Simulation summary

ordered Hf0.5Zr0.5O2 in P2_1, Au incorporated on the Zr sublattice (Au_Zr), an ordered alloy
functional: HSE06
remark: spin-orbit coupling matters here, and is left out; less sure for a partly filled d or f shell; the host's gap may be too narrow
double acceptor level (-/2-) above Ev: 2.96 eV
double acceptor level (-/2-) below Ec: 2.78 eV
triple acceptor level (2-/3-) above Ev: 3.48 eV
triple acceptor level (2-/3-) below Ec: 2.27 eV

monoclinic HfO2 in P2_1/c, Be incorporated on the Hf sublattice (Be_Hf), net spin 0 μB at charge 0 and 1 μB at charge -1, in a metastable form at charge 0
functional: r2SCAN
remark: it has rearranged away from the named sites; the same atoms are lower as another defect; one charge is never the lowest (negative U); this method missed its lab check
acceptor level (0/-) above Ev: 0.10 eV
acceptor level (0/-) below Ec: 4.48 eV

4H-SiC in P63mc, As on Si's site next to a vacancy of C, in its lowest form at each charge
functional: DD-r²SCAN
remark: not checked against measurements
acceptor level (0/-) above Ev: 2.62 eV
pressure coefficient of the (0/-1) charge transition level with respect to the valence band edge: -1 meV/GPa
pressure derivative of the (0/-1) level depth below the conduction-band minimum: 4 meV/GPa

intralayer Ti interstitial in free-standing monolayer 2H-MoS2
functional: r²SCAN+rVV10
remark: such values missed their lab check
double acceptor level (-/2-) above Ev: 2.30 eV
double acceptor level (-/2-) below Ec: -0.54 eV
vacuum-referenced (-1/-2) charge transition level: -3.86 eV